Simulation summary

Within B2GP-PLYP-D3(BJ)//ωB97X-D3(BJ), gaseous SeCl2 (name: selenium dichloride) is found to have an adiabatic electron affinity of 2.46 eV.

Within HSE06, wurtzite AlN with 16.7% Ca and 16.7% Si on the cation sublattice (stress-free, Al32Ca8Si8N48 SQS supercell, one configuration) is found to have a static permittivity perpendicular to c (at fixed strain) of 8.99 and a static permittivity along c (at fixed strain) of 11.45.

a single Sn atom inserted into an amorphous SiN:H network with 20 at.% H (q = +4 e, Fermi level in mid-gap, arithmetic mean over the global-minimum sites of the cells) was studied in r2SCAN+rVV10 on r2SCAN geometries (remark: not checked against measurements; the glass is a bond-switching model; the guest binds to a flaw of the glass in some cells), where its solution energy (against bulk Sn) equals 7.59 eV and its solution energy (against a free Sn atom) equals 4.20 eV.

Within HSE06-D3//r2SCAN+rVV10, Sn(NMe2)4 adsorbed on a free monolayer of MoS2 (adsorbed without dissociation, 0.72/nm²) (remark: not checked against measurements) is found to have an adsorption energy (negative if bound) of -1.06 eV.